Computed values

compound, system, method, remark, initial-state Ga 1s binding energy relative to the average for gallium in the defect-free film [eV], defect-induced initial-state shift in the Ga 1s binding energy of the same atom [eV]
amorphous In-Ga-Zn-O (In:Ga:Zn = 1:4:1), "Ga atom (bonded to 4 O; 3.48 Å from the defect) (the lower in shift of 2 such) at an O vacancy (charge +2; the missing O was bonded to 3 Ga; nearest metals Ga at 2.4 Å, Ga at 2.7 Å, Ga at 2.9 Å, Ga at 3.3 Å and Ga at 3.5 Å)", r²SCAN, "not checked against measurements; a learned potential made the glass; without the cell's charged background, about 0.2 eV higher per unit of positive charge; with the core hole its sign may differ", -0.14, 0.01
amorphous In-Ga-Zn-O (In:Ga:Zn = 2:3:1), "Ga atom (bonded to 5 O; 3.64 Å from the defect) at an O vacancy (charge 0; the missing O was bonded to 1 In, 2 Ga and 1 Zn; nearest metals In at 1.6 Å, Ga at 1.7 Å, Ga at 2.3 Å, Zn at 2.8 Å and Ga at 3.4 Å)", r²SCAN, not checked against measurements; a learned potential made the glass; with the core hole its sign may differ, -0.23, 0.08
In-Ga-O in the amorphous phase (In:Ga at. ratio 1:5), "Ga atom (bonded to 5 O; 2.41 Å from the defect) at an O vacancy with two H 4.0 and 5.8 Å away (charge +2; as one H on metal and a hydroxyl; the missing O was bonded to 3 Ga; the metals nearest to the vacant site are Ga at 2.1 Å, Ga at 2.2 Å, Ga at 2.6 Å, Ga at 2.8 Å and Ga at 3.0 Å)", r²SCAN, "not checked against measurements; a learned potential made the glass; includes a lasting rearrangement of the glass; without the cell's charged background, about 0.2 eV higher per unit of positive charge; with the core hole its sign may differ", -0.14, -0.27
In-Ga-O in the amorphous phase (In:Ga at. ratio 2:1), "Ga atom (bonded to 5 O; 3.88 Å from the defect) at an O vacancy (charge +2; the missing O was bonded to 4 In; nearest metals In at 2.2 Å, In at 2.4 Å, In at 2.6 Å, In at 2.7 Å and In at 3.5 Å)", r²SCAN, "not checked against measurements; a learned potential made the glass; without the cell's charged background, about 0.2 eV higher per unit of positive charge; with the core hole its sign may differ", -0.37, 0.18